| formula | case | theory | remark | highest spin moment of any atom [μ_B] |
|---|---|---|---|---|
| VMoO<sub>5</sub> | two-dimensional crystal, uniaxial strain ε<sub>yy</sub> = +1%, y in-plane and ⊥ shortest lattice vector | GGA-PBEsol | doubtful | 0.336 |